Formula  Symmetry  Method  Result
Bi5Rh2O12  C2/m  r2SCAN meta-GGA  nearest neighbours (Rh–O) 1.97 Å; nearest neighbours (Bi–O) 2.33 Å
NbS2I2  P-1  r²SCAN+rVV10  nearest neighbours (S–S) 2.02 Å; nearest neighbours (Nb–S) 2.48 Å; nearest neighbours (Nb–I) 2.96 Å
Pr<sub>14</sub>C<sub>14</sub>Cl<sub>9</sub>  Pc  r2SCAN meta-GGA  nearest neighbours (C–C) 1.32 Å; nearest neighbours (Pr–C) 2.41 Å; nearest neighbours (Pr–Cl) 2.89 Å
Sc<sub>2</sub>SrS<sub>3</sub>  P-3m1  r2SCAN meta-GGA  nearest neighbours (Sc–S) 2.61 Å; nearest neighbours (Sr–S) 2.91 Å
Ni<sub>4</sub>Zr<sub>3</sub>Si<sub>4</sub>  Immm  r2SCAN meta-GGA  nearest neighbours (Ni–Si) 2.34 Å; nearest neighbours (Zr–Si) 2.71 Å; nearest neighbours (Zr–Ni) 2.79 Å
CrTiGeO6  #102  r²SCAN+U  nearest neighbours (Ge–O) 1.89 Å; nearest neighbours (Cr–O) 1.90 Å; nearest neighbours (Ti–O) 1.91 Å
Ni<sub>9</sub>Y<sub>2</sub>Sr  R-3m  r2SCAN meta-GGA  nearest neighbours (Ni–Ni) 2.44 Å; nearest neighbours (Y–Ni) 2.85 Å; nearest neighbours (Sr–Ni) 2.89 Å
SnInZr  Cmcm  r2SCAN meta-GGA  nearest neighbours (In–In) 2.96 Å; nearest neighbours (Zr–Sn) 2.98 Å
Pb<sub>6</sub>Se<sub>5</sub>S  C2/m  r²SCAN+rVV10  nearest neighbours (Pb–S) 3.00 Å; nearest neighbours (Pb–Se) 3.05 Å
Ag<sub>2</sub>Ca<sub>2</sub>Ba  Cmc2<sub>1</sub>  r2SCAN meta-GGA  nearest neighbours (Ag–Ag) 3.03 Å; nearest neighbours (Ca–Ag) 3.03 Å; nearest neighbours (Ba–Ag) 3.63 Å
BiTl<sub>5</sub>S<sub>4</sub>  C2/m  r²SCAN+rVV10  nearest neighbours (Bi–S) 2.82 Å; nearest neighbours (Tl–S) 2.82 Å
Ag<sub>2</sub>Th  P6/mmm  r2SCAN meta-GGA  nearest neighbours (Ag–Ag) 2.81 Å; nearest neighbours (Th–Ag) 3.27 Å
Zr<sub>3</sub>Se<sub>4</sub>  Cmmm  r2SCAN meta-GGA  nearest neighbours (Zr–Se) 2.66 Å
RbTlPdBr4  #47  r²SCAN+rVV10  nearest neighbours (Pd–Br) 2.46 Å; nearest neighbours (Tl–Br) 3.40 Å; nearest neighbours (Rb–Br) 3.45 Å
LiSr2Ge3  Fmmm  r2SCAN meta-GGA  nearest neighbours (Ge–Ge) 2.48 Å; nearest neighbours (Li–Ge) 2.50 Å; nearest neighbours (Sr–Ge) 3.33 Å
RaZrV2O8  P-3m1  r2SCAN meta-GGA  nearest neighbours (V–O) 1.65 Å; nearest neighbours (Zr–O) 2.08 Å; nearest neighbours (Ra–O) 2.94 Å